Calculated properties

Task: estimate the RPBE on r2SCAN geometries result for the recoil ejection of H from the surface of clean Si(100)-p(2×2) buckled-dimer surface after addition of 0.8 HF per nm² (T = 0 K, cell area A = 1.18 nm², outward recoil ⊥ surface, H bound to 1 surface Si, height −0.07 Å relative to the topmost atom) (remark: the same calculation in r2SCAN missed its lab check on differences between elements' cohesive energies).
Answer: frozen-atom removal energy (to take neutral H far away with every atom frozen) 3.31 eV